{"compound": "Mg3La2Pd2", "system": "(100) film, about 14 Å thick (on the ordered crystal's own axes)", "method": "DFT-r2SCAN", "WF [eV]": 2.93}
{"compound": "BaCu2Al", "space_group": "P63/mmc", "system": "(10-10) surface, 3.7 Å film", "method": "r²SCAN+SOC", "WF [eV]": 3.57}
{"compound": "YRh₃P(100)", "space_group": "I4mm, tetragonal", "system": "slab thickness = 7.9 Å", "method": "DFT-HSE06", "WF [eV]": 4.07}
{"compound": "Hf₂NiZnN(100)", "space_group": "P4/nmm, tetragonal", "system": "slab thickness = 10.2 Å", "method": "HSE12", "WF [eV]": 3.77}